Calculated properties

At the DFT (r2SCAN) level, the hydrogen-containing Σ = 3 (111)[1-10] symmetrical tilt (coherent twin) boundary in face-centred cubic Ir (interstitial dopant, areal concentration 1.3×10¹⁸ m⁻²) (remark: the solute's site lies off the boundary plane) shows a min. H-Ir interatomic distance, d_min of 1.97 Å, a Bader charge of the H solute of -0.04 e and a grain boundary expansion relative to the clean boundary, measured along the boundary normal of 0.02 Å.